DFT results

According to PET-MAD scaled to r2SCAN, in a cluster expansion on structures that the potential relaxed and DFT didn't, LiHfPtAl (space group F-43m, No. 216) (pair: Al Hf) (remark: or higher) has a DFT-scaled disordering temperature from a machine-learning potential's cluster expansion of 4000 K and an onset temperature of the fully disordered phase (DFT-scaled ML-potential cluster expansion) of 4000 K.